DFT results

cubic Ba4Cu (Pm-3m, cubic), on the lattice of Ba4Pt / PBEsol (remark: doubtful) / phonon-limited resistivity at 300 K: 103.0 μΩ cm
tetragonal Y2GeMoO8 (I-4, tetragonal) / CHGNet 0.3.0+D3(BJ) (machine-learned potential) / lowest optical phonon at the zone centre (negative if imaginary): -74.80 cm⁻¹
orthorhombic ScRhPdCu (Pmmm, orthorhombic) / r²SCAN / electron-phonon coupling constant λ: 0.231 / electrons' mean free path at 300 K: 10.02 nm
trigonal LaScPt2Ga2 (P-3m1, trigonal) / HSE06 / density of states within about 0.2 eV of the Fermi level: 0.486 states/eV per atom